First-principles data

ordered Mg₀.₄Cd₀.₆S₀.₈Se₀.₂ (Imm2), (001) biaxial strain, ε_∥ = +1.5%, ε_⊥ = 0 by PBEsol → elastic strain energy 4.102 meV atom⁻¹, mean in-plane stress (negative in compression) 1.736 GPa
wolframite-type nickel molybdate, +2.4% [100] uniaxial strain, lateral dimensions fixed by PET-OMat-S (machine-learned potential) (remark: not the ground state) → elastic strain energy 4.042 meV atom⁻¹, σ (uniaxial, tension positive) 4.838 GPa
AgInGeSe4 (I-4), +1.5% uniaxial strain along [001] by AM05 → elastic strain energy 0.518 meV atom⁻¹, σ (uniaxial, tension positive) 0.436 GPa
Ca₄OS₃ (Pmn2₁), strained +2.4% in shear between [100] and [010] by PBEsol → elastic strain energy 0.088 meV atom⁻¹, shear stress 0.045 GPa
Li4RaSb2 (R-3m), +1% biaxial strain in the (0001) plane, other dimensions held by PBEsol → elastic strain energy 1.251 meV atom⁻¹, mean in-plane stress (negative in compression) 0.787 GPa
Au (Fm-3m), +1.5% uniaxial strain along [111] by MS0 (remark: doubtful) → elastic strain energy 1.125 meV atom⁻¹
ScGaAlN₃ (P3m1), +0.75% biaxial strain parallel to (0001) by PET-MAD-S 1.6 (machine-learned potential) → elastic strain energy 1.989 meV atom⁻¹, mean in-plane stress (negative in compression) 4.359 GPa
Ga₆P₂As₃Sb (P-4m2), +3% biaxial strain parallel to (001) by GFN1-xTB (tight binding) → elastic strain energy 11.01 meV atom⁻¹, mean in-plane stress (negative in compression) 2.324 GPa
alpha-mercury sulfide, +0.8% biaxial strain parallel to (11-20) by rVV10 → elastic strain energy 0.502 meV atom⁻¹, mean in-plane stress (negative in compression) 0.397 GPa
wurtzite-kesterite Ag₂ZnSiS₄, (010) biaxial strain, ε_∥ = +3%, ε_⊥ = 0 by MACE-MPA-0 (machine-learned potential) → elastic strain energy 15.39 meV atom⁻¹, mean in-plane stress (negative in compression) 3.545 GPa
ordered Cd₀.₅Hg₀.₅S (I-42d), +1.5% biaxial strain parallel to (100) by r2SCAN-L → elastic strain energy 1.177 meV atom⁻¹, mean in-plane stress (negative in compression) 0.545 GPa
ordered W₀.₅Mo₀.₅S₁.₇₅Se₀.₂₅ (P3m1), +1.5% biaxial strain parallel to (0001) by r2SCAN+D3(BJ) → elastic strain energy 7.291 meV atom⁻¹, mean in-plane stress (negative in compression) 4.171 GPa
ordered HgS₀.₂₅Se₀.₂₅Te₀.₅ (I-42m), under uniaxial strain of +2.4% in the [110] direction by PET-OMat-S+D3(BJ) (machine-learned potential) → elastic strain energy 1.919 meV atom⁻¹, σ (uniaxial, tension positive) 0.810 GPa
ordered KLiSe₀.₅Te₀.₅ (P4mm), under uniaxial strain of -1.2% in the [110] direction by r2SCAN+D3(BJ) → elastic strain energy 0.553 meV atom⁻¹, σ (uniaxial, tension positive) -0.568 GPa
AgMg₂GaO₄ (I-42m), strained +1.12% in shear between [001] and [100] by LDA → elastic strain energy 0.267 meV atom⁻¹, shear stress 0.582 GPa
B8 aluminum arsenide, +2% [0001] uniaxial strain, lateral dimensions fixed by GFN1-xTB (tight binding) (remark: doubtful: it relaxed to a cell whose proportions differ from the given one's by over 8%) → elastic strain energy 3.701 meV atom⁻¹, σ (uniaxial, tension positive) 3.104 GPa
ZnMoN₂ (P6₃/mmc), +0.75% biaxial strain parallel to (10-10) by r2SCAN → elastic strain energy 1.827 meV atom⁻¹, mean in-plane stress (negative in compression) 3.942 GPa
CuCNS (P63mc), +1% biaxial strain in the (10-10) plane by optPBE-vdW → elastic strain energy 1.107 meV atom⁻¹, mean in-plane stress (negative in compression) 1.099 GPa
sodium gallate (R-3m), +1% biaxial strain parallel to (0001) by LDA → elastic strain energy 2.302 meV atom⁻¹, mean in-plane stress (negative in compression) 3.656 GPa
ordered AlP₀.₂₅As₀.₅Sb₀.₂₅ (P-42m), +2.4% [110] uniaxial strain, lateral dimensions fixed by PET-OMat-S (machine-learned potential) → elastic strain energy 4.995 meV atom⁻¹, σ (uniaxial, tension positive) 2.704 GPa
silica (C222₁), under uniaxial strain of +1.5% in the [001] direction by non-SCC DFTB (tight binding) → elastic strain energy 0.321 meV atom⁻¹, σ (uniaxial, tension positive) 0.478 GPa
Co3N (P6322), -2.25% biaxial strain in the (11-20) plane by r2SCAN (remark: doubtful) → elastic strain energy 11.52 meV atom⁻¹, mean in-plane stress (negative in compression) -8.727 GPa
CaMg₅As₄ (P-3m1), -4.5% biaxial strain parallel to (10-10) by r2SCAN-L → elastic strain energy 32.03 meV atom⁻¹, mean in-plane stress (negative in compression) -5.544 GPa
ordered Cd₀.₂₅Zn₀.₇₅Se₀.₅Te₀.₅ (Pm), -3.6% biaxial strain parallel to (010) by r2SCAN → elastic strain energy 21.78 meV atom⁻¹, mean in-plane stress (negative in compression) -3.591 GPa
wurtzite beryllium telluride (P6₃mc), +1.5% biaxial strain parallel to (11-20) by PBEsol → elastic strain energy 3.807 meV atom⁻¹, mean in-plane stress (negative in compression) 1.992 GPa
barium zirconate (I4/mcm), -1.5% biaxial strain parallel to (001) by PBEsol → elastic strain energy 6.302 meV atom⁻¹, mean in-plane stress (negative in compression) -4.686 GPa
hcp lutetium, +1% biaxial strain parallel to (11-20) by PET-OMat-S (machine-learned potential) → elastic strain energy 1.462 meV atom⁻¹, mean in-plane stress (negative in compression) 0.801 GPa
AlBPSb (P3m1), +2% biaxial strain parallel to (0001) by PBEsol → elastic strain energy 10.10 meV atom⁻¹, mean in-plane stress (negative in compression) 4.071 GPa
anatase titanium dioxide (I4₁/amd), strained +3% in shear between [100] and [001] by PBEsol → elastic strain energy 1.488 meV atom⁻¹, shear stress 1.408 GPa
Ta₅Pd₂ (I4/mmm), +2.4% biaxial strain parallel to (001) by MACE-MPA-0 (machine-learned potential) → elastic strain energy 16.54 meV atom⁻¹, mean in-plane stress (negative in compression) 6.163 GPa
Bi₂In₂S₅O (P1), -1.5% biaxial strain parallel to (010) by r2SCAN+SOC → elastic strain energy 3.057 meV atom⁻¹, mean in-plane stress (negative in compression) -1.399 GPa
beta-hafnium molybdate, +1% biaxial strain parallel to (001) by PBEsol → elastic strain energy 1.538 meV atom⁻¹, mean in-plane stress (negative in compression) 1.889 GPa